First-principles data

orthorhombic Cs4TeSeO8 (Cmmm); r2SCAN meta-GGA (remark: doubtful: the cell and its end members may not have kept one structure); ΔE_mix vs. I4/mmm Cs2TeO4 and I4/mmm Cs2SeO4: 3.365 meV/atom